Bi solute occupying a host-atom site in the Σ5 (310)/[001] symmetric tilt GB of fcc Cu, 40-site bicrystal (narrowest width 3.6 Å, GBs 12 Å apart) with one Bi per 0.20 nm² of GB, stretched normal to the GB plane at 0 K with the lateral cell vectors frozen; r2SCAN (remark: not checked against measurements); change in the ideal tensile strength from the clean boundary's -37.5 %